Calculated properties

Q: What does DFT (r2SCAN) give for filled beta-Mn-type Mo$_{3}$Ni$_{2}$N?
A: The unscreened Drude plasma frequency ħω_p is 1.51 eV, the first (lowest) plasmon energy is 15.26 eV, the solar absorptance α$_{s}$ (opaque) is 36 %, the visible light transmittance of a 10 nm film is 11 % and the average interband ε₂ between 800 and 2500 nm is 61.

Q: What does hybrid DFT (HSE06) give for SnVCl6 in P-31c?
A: The calculated minimum direct band gap is 1.96 eV and the calculated SOC-corrected band gap is 1.92 eV.